When Sc4Ag2CuAl [R-3m] is calculated with PBEsol (remark: without LO-TO splitting), the highest optical phonon frequency at Γ is 283 1/cm.
We ran rev-vdW-DF2 on CdGeSe [P3m1] (remark: without LO-TO splitting) and found that its highest optical phonon frequency at Γ is 158 1/cm.